Computed values

crystal; symmetry; system; method; remark; binding energy (positive if they attract) [eV]
Cu; Fm-3m, no. 225; B-C interstitial pair, 108-site supercell, 4.35 Å apart, sharing no host neighbours, B beside 6 Cu, C beside 6 Cu; r2SCAN; "not checked against measurements; the lone B has another site of nearly the same energy"; 0.044